{"compound": "Fe7Pt8Ni", "space_group": "Cmmm", "method": "DFT-PBE", "remark": "doubtful: it includes the strain energy of another functional's geometry", "ΔE_f [eV per atom]": -0.21}